Simulation summary

At the HSE06, of the electrons alone, at long wavelengths level, TaO(AsO<sub>4</sub>) in Pnma, no. 62 shows a Δn of 0.074 and a real part of the refractive index of 1.808.

According to r²SCANh, of the electrons alone, at long wavelengths, GaAl<sub>3</sub>P<sub>2</sub>S<sub>3</sub> in P2<sub>1</sub>, no. 4 has a Δn of 0.097 and a real part of the refractive index of 2.367.